First-principles data

DFT (r2SCAN) gives Ta₂Nb₃In (P4/mmm) a ρ × λ (worst axis) of 18.2 ×10⁻¹⁶ Ω m².